According to PBEsol+DMFT, the (110) face of Heusler MnPd2In (4.5 Å film) has a largest paramagnetic-state d-shell local moment at long times of 4.145 μ_B and a maximum equal-time d-shell moment of 4.204 μ_B. At the PBEsol+DMFT level, KCrS2 (R3m) shows a largest paramagnetic-state d-shell local moment at long times of 3.146 μ_B and a maximum equal-time d-shell moment of 3.346 μ_B. According to PBEsol+DMFT, CaFePN (P4/nmm) has a largest paramagnetic-state d-shell local moment at long times of 0.156 μ_B, a maximum equal-time d-shell moment of 1.612 μ_B and a quasiparticle mass renormalisation of 1.272. According to PBEsol+DMFT, MnNi5Se8 (I-4m2) has a largest paramagnetic-state d-shell local moment at long times of 1.865 μ_B and a maximum equal-time d-shell moment of 2.733 μ_B. At the PBEsol+DMFT level, Zr2VFe3 (P63/mmc) shows a largest paramagnetic-state d-shell local moment at long times of 0.495 μ_B and a maximum equal-time d-shell moment of 1.875 μ_B. At the PBEsol+DMFT level, Mo substituting for Al in Fe3Al (Fm-3m) (1 in 8) shows a largest paramagnetic-state d-shell local moment at long times of 2.387 μ_B and a maximum equal-time d-shell moment of 2.656 μ_B. At the PBEsol+DMFT level, Co2WGe2 (Fmmm) shows a largest paramagnetic-state d-shell local moment at long times of 0.193 μ_B, a maximum equal-time d-shell moment of 1.367 μ_B and a quasiparticle mass renormalisation of 1.272. According to PBEsol+DMFT, MoBr3 (Pmmn) has a largest paramagnetic-state d-shell local moment at long times of 2.089 μ_B and a maximum equal-time d-shell moment of 2.478 μ_B.